BeSiP2 [I-42d] by r2SCAN -> density 2.46 g/cm3, cohesive energy Ec 4.26 eV/atom
tetragonal AgCuCdSiSe4 [No. 82] by r2SCAN with the gap of HSE06, with independent particles -> largest principal refractive index at 1550 nm 2.72
Sr3PtAs2 [R-3c], temperature: 600, bands: hse06, carriers: electrons, doping: 19 by AMSET without the carriers' screening of phonons (r2SCAN's bands fitted to HSE06's, with spin-orbit coupling) -> μn at 600 K from AMSET 3 cm2/V·s, μe (AMSET, 600 K, second-best axis) 3 cm2/V·s, fraction of electron scattering due to polar phonons in the pure crystal at 600 K 96 %, inverse electron lifetime due to polar phonons in the impurity-free crystal at 600 K 337.4 per ps, μe (n = 10¹⁹ cm⁻³, 600 K, AMSET) 3 cm2/V·s, n-type electrical conductivity from AMSET at a carrier density of 10¹⁹ cm⁻³ and T = 600 K 5 S/cm
orthorhombic BaCuOSe [No. 67] by r2SCAN -> mean atomic volume 22 Å³ per atom
LiMg2BTe4 [I-42m] by B3LYP -> electronic dielectric constant 5.53, minimum optical phonon frequency at q = 0 61 cm^-1, highest zone-centre phonon wavenumber with the longitudinal-optical (LO) correction 486 cm^-1
chalcopyrite BeSiAs2 [I-42d], (101) surface by r2SCAN+rVV10 -> surface energy σ 1.2 J/m^2
Li2PtAl [F-43m], (331) surface by r2SCAN -> surface energy σ 1.1 J/m^2
trigonal Ba2H3I [No. 164] by r2SCAN -> magnetization M 0.0 Bohr magnetons per atom
orthorhombic SrGa2Si4 [No. 36] by r2SCAN -> theoretical VBM–CBM gap 0.0 eV
tetragonal Ag2HgSiTe4 [No. 121] by HSE06 -> theoretical minimum direct band gap 0.68 eV
Mg6BiSbN2 [Fm-3m] by r2SCAN+rVV10 -> density 5.08 g/cm3, decomposition energy (negative if stable) 1 meV/atom, cohesive energy Ec 3.31 eV/atom
monoclinic RbK3Hg4Sb4Te10Se2 [No. 6] by r2SCAN -> formation energy -0.5 eV/atom